Calculated properties

We ran GGA-PBEsol on trigonal Ba2TeCl2 (P-3m1) (remark: doubtful) and found that its hole effective mass (harmonic mean over directions) is 1.688 m_0. When L12 HfPt3 (-2.25% biaxial strain in the (001) plane, other dimensions held) is calculated with r²SCAN, the lowest q = 0 optical phonon frequency ν_opt (minus sign if imaginary) is 121.5 cm-1.